Calculated properties

PBEsol gives ZrO2 in the tetragonal P42/nmc structure with Al replacing 12.5% of the cations, charge-balanced by vacancies on 3.12% of the O sites (stress-free, one quasi-random Zr28Al4O62 cell) (remark: not checked against measurements; the tetragonal cell is distorted, and is tetragonal only on average) an average high-frequency dielectric constant ε_∞ of 5.26.

r²SCAN+rVV10 gives tetragonal (P42/nmc) ZrO2 with Si on 12.5% of the cation sites (stress-free, one quasi-random Zr28Si4O64 cell) (remark: not checked against measurements; the tetragonal cell is distorted, and is tetragonal only on average) an average high-frequency dielectric constant ε_∞ of 4.83.

PBEsol gives Sn-alloyed polar Pca2₁ ZrO2 with Sn on 18.8% of cation sites (stress-free, one quasi-random Zr26Sn6O64 cell) (remark: not checked against measurements) an average high-frequency dielectric constant ε_∞ of 5.43.

HSE06 predicts that Mg/Mo co-doped tetragonal ZrO2 (P42/nmc) with 3.12% Mg and 3.12% Mo on the cation sites (stress-free, one quasi-random Zr30MgMoO64 cell) (remark: not checked against measurements) has an average high-frequency dielectric constant ε_∞ of 4.72.